DFT results

Calculations on phosphorus on the silicon site adjacent to lanthanum on the hafnium site in hafnium silicate (I41/amd) (charge 0, atom: P with 4 O at 1.53 to 1.55 Å, part of the defect) with r²SCAN yield a net Bader charge on P in the ground state of 3.76 e. With r2SCAN on r2SCAN+rVV10 geometries, we obtain for a P atom (bonded to 3 Cl, and to Ru of the surface) of intact adsorbed PCl3 on pristine ruthenium (0001) substrate (adsorbed at a surface density of 0.99 × 10¹⁴ per cm²) (remark: at best metastable, as a reacted form is lower) a net Bader charge of the phosphorus atom in the ground state of 1.14 e, a net Bader charge of the core-ionized phosphorus atom, core-hole charge included of 0.40 e and a core-hole-induced increase in the adsorbate's Bader electron count (overestimates CT) of 1.26. With r2SCAN on r2SCAN+rVV10 geometries, we obtain for a surface P atom (bonded to 3 In, and to Ti of the adsorbate; 0.3 Å below the adsorbate-free surface's top heavy atom) beside the adsorbed product of the step TiCl4 → TiCl3* + Cl* on bare InP(110) (coverage 0.68 per nm²) (remark: the product may have lower forms) a net Bader charge of the phosphorus atom in the ground state of -1.00 e and a net Bader charge of the core-ionized phosphorus atom, core-hole charge included of -0.98 e.